Computed values

We ran r2SCAN+rVV10 on Al2Ba3Si2 in Immm and found that its crystallographic density D_x is 3.97 g/cm3, its energy relative to the most stable decomposition products is -13 meV atom⁻¹, its crystal binding energy relative to isolated atoms is 3.87 eV/atom and its DOS at E_F is 0.40 per eV per atom.
We ran DFT-r2SCAN on MgTl in R-3m and found that its crystallographic density D_x is 7.39 g/cm3, its energy relative to the most stable decomposition products is 75 meV atom⁻¹, its crystal binding energy relative to isolated atoms is 1.87 eV/atom and its DOS at E_F is 0.40 per eV per atom.
We ran DFT-r2SCAN on CdNdOP in R-3m and found that its crystallographic density D_x is 6.40 g/cm3 and its energy relative to the most stable decomposition products is -14 meV atom⁻¹.
We ran vdW-DF-cx on GeILa in R-3m and found that its crystallographic density D_x is 5.88 g/cm3, its energy relative to the most stable decomposition products is 13 meV atom⁻¹ and its DOS at E_F is 0.41 per eV per atom.
We ran DFT-PBE on PbRh6Si4 in P-6m2 and found that its crystallographic density D_x is 9.53 g/cm3, its energy relative to the most stable decomposition products is 66 meV atom⁻¹, its crystal binding energy relative to isolated atoms is 5.72 eV/atom and its DOS at E_F is 0.48 per eV per atom.
We ran DFT-r2SCAN on GaNiZr in P-62m and found that its crystallographic density D_x is 7.82 g/cm3, its energy relative to the most stable decomposition products is -46 meV atom⁻¹, its crystal binding energy relative to isolated atoms is 5.07 eV/atom and its DOS at E_F is 0.30 per eV per atom.
When silver selenate in Fddd is calculated with r2SCAN+D4, the crystallographic density D_x is 5.87 g/cm3 and the energy relative to the most stable decomposition products is -53 meV atom⁻¹.
We ran DFT-r2SCAN on cubic Laves phase Pd2Sr and found that its crystallographic density D_x is 8.23 g/cm3, its energy relative to the most stable decomposition products is -63 meV atom⁻¹, its crystal binding energy relative to isolated atoms is 3.99 eV/atom and its DOS at E_F is 0.32 per eV per atom. In the lab, Pd2Sr (Fd-3m) shows a density of 8.474 g/cm³ (Cu2Mg type (C15)).
When Na3WO4I in P63mc is calculated with DFT-r2SCAN, the crystallographic density D_x is 3.76 g/cm3, the energy relative to the most stable decomposition products is 31 meV atom⁻¹ and the crystal binding energy relative to isolated atoms is 4.76 eV/atom.
When HIn3La3Ni3 in P3 (no spin) is calculated with DFT-r2SCAN, the crystallographic density D_x is 7.62 g/cm3, the crystal binding energy relative to isolated atoms is 4.03 eV/atom and the DOS at E_F is 0.819 per eV per atom.
We ran DFT-r2SCAN on Co2VZn in Fm-3m and found that its crystallographic density D_x is 8.34 g/cm3, its energy relative to the most stable decomposition products is -59 meV atom⁻¹, its crystal binding energy relative to isolated atoms is 4.05 eV/atom and its DOS at E_F is 0.35 per eV per atom.
We ran r2SCAN+rVV10 on CsGa4Ir2Pt2 in P4/mmm and found that its crystallographic density D_x is 11.00 g/cm3, its energy relative to the most stable decomposition products is 174 meV atom⁻¹, its crystal binding energy relative to isolated atoms is 4.81 eV/atom and its DOS at E_F is 0.18 per eV per atom.
When Cl6ErLu in R-3 is calculated with DFT-r2SCAN, the crystallographic density D_x is 4.21 g/cm3 and the energy relative to the most stable decomposition products is 22 meV atom⁻¹.
When NaO3Pa in R-3 is calculated with r2SCAN+rVV10, the crystallographic density D_x is 6.55 g/cm3, the energy relative to the most stable decomposition products is 102 meV atom⁻¹ and the crystal binding energy relative to isolated atoms is 6.56 eV/atom.
When GaRuY2 in P4/mmm is calculated with r2SCAN+rVV10, the crystallographic density D_x is 6.88 g/cm3, the energy relative to the most stable decomposition products is 9 meV atom⁻¹, the crystal binding energy relative to isolated atoms is 5.13 eV/atom and the DOS at E_F is 0.44 per eV per atom.
When SiTh3 in Pm-3m is calculated with DFT-PBE, the crystallographic density D_x is 10.98 g/cm3, the energy relative to the most stable decomposition products is 239 meV atom⁻¹, the crystal binding energy relative to isolated atoms is 6.03 eV/atom and the DOS at E_F is 1.24 per eV per atom.
When Pt2RuSc3Sn3 in P-62m is calculated with DFT-r2SCAN, the crystallographic density D_x is 9.54 g/cm3, the energy relative to the most stable decomposition products is -8 meV atom⁻¹, the crystal binding energy relative to isolated atoms is 5.33 eV/atom and the DOS at E_F is 0.39 per eV per atom.
We ran r2SCAN+D4 on O6TeW in R-3 and found that its crystallographic density D_x is 7.07 g/cm3 and its energy relative to the most stable decomposition products is 21 meV atom⁻¹.
When CaCuSb in P63/mmc is calculated with DFT-PBE, the crystallographic density D_x is 5.26 g/cm3, the energy relative to the most stable decomposition products is -64 meV atom⁻¹, the crystal binding energy relative to isolated atoms is 3.39 eV/atom and the DOS at E_F is 0.06 per eV per atom.
When fcc scandium dihydride is calculated with r2SCAN+rVV10, the crystallographic density D_x is 2.91 g/cm3, the energy relative to the most stable decomposition products is -33 meV atom⁻¹, the crystal binding energy relative to isolated atoms is 3.74 eV/atom and the DOS at E_F is 0.22 per eV per atom. Measurements on it find a density of 2.851 g/cm³ (X-ray).
We ran DFT-r2SCAN on C4CuTi4W in P-6m2 and found that its crystallographic density D_x is 7.21 g/cm3, its energy relative to the most stable decomposition products is 164 meV atom⁻¹, its crystal binding energy relative to isolated atoms is 6.73 eV/atom and its DOS at E_F is 0.46 per eV per atom.
When NiAs-type BaO in P63/mmc is calculated with DFT-r2SCAN, the crystallographic density D_x is 6.02 g/cm3 and the crystal binding energy relative to isolated atoms is 5.08 eV/atom. Experiment gives BaO (Fm-3m) a cohesive energy of 241 kcal/mol, or 5.23 eV per atom (298 K). Experiment gives BaO (cubic, Fm-3m) a density of 5.992 g/cm³ (single crystal, 298 K).
We ran DFT-r2SCAN on Cs4F7Li3 in C2 and found that its crystallographic density D_x is 4.02 g/cm3, its energy relative to the most stable decomposition products is 26 meV atom⁻¹ and its crystal binding energy relative to isolated atoms is 3.94 eV/atom.
We ran DFT-r2SCAN on Zr2Sb in I4/mmm and found that its crystallographic density D_x is 7.42 g/cm3, its energy relative to the most stable decomposition products is -26 meV atom⁻¹, its crystal binding energy relative to isolated atoms is 5.39 eV/atom and its DOS at E_F is 0.64 per eV per atom.
We ran DFT-r2SCAN on L21 AlFe2V and found that its crystallographic density D_x is 6.96 g/cm3, its energy relative to the most stable decomposition products is -49 meV atom⁻¹ and its crystal binding energy relative to isolated atoms is 4.66 eV/atom.
We ran DFT-PBEsol on Cr2Ge2Ru3Tc in Pmmm and found that its crystallographic density D_x is 10.31 g/cm3 and its DOS at E_F is 0.73 per eV per atom.
We ran r2SCAN+rVV10 on Zn3In2Se6 in R3 and found that its crystallographic density D_x is 5.39 g/cm3, its energy relative to the most stable decomposition products is 19 meV atom⁻¹ and its crystal binding energy relative to isolated atoms is 3.17 eV/atom.
When Lu3Pt6Zr7 in Amm2 is calculated with DFT-r2SCAN, the crystallographic density D_x is 11.87 g/cm3, the energy relative to the most stable decomposition products is 45 meV atom⁻¹, the crystal binding energy relative to isolated atoms is 6.40 eV/atom and the DOS at E_F is 1.05 per eV per atom.
When AgF5Zn in P-1 is calculated with r2SCAN+rVV10, the crystallographic density D_x is 4.83 g/cm3, the energy relative to the most stable decomposition products is 14 meV atom⁻¹ and the crystal binding energy relative to isolated atoms is 3.12 eV/atom.
When BaNiP in Pnma is calculated with DFT-r2SCAN, the crystallographic density D_x is 5.48 g/cm3, the crystal binding energy relative to isolated atoms is 4.31 eV/atom and the DOS at E_F is 0.559 per eV per atom.
We ran DFT-PBE on Co2Ga3Ni in P-3m1 and found that its crystallographic density D_x is 8.75 g/cm3, its energy relative to the most stable decomposition products is 29 meV atom⁻¹, its crystal binding energy relative to isolated atoms is 4.05 eV/atom and its DOS at E_F is 0.39 per eV per atom.
When InK3La2O6 in C2/m is calculated with DFT-r2SCAN, the crystallographic density D_x is 4.87 g/cm3, the energy relative to the most stable decomposition products is 54 meV atom⁻¹ and the crystal binding energy relative to isolated atoms is 4.94 eV/atom.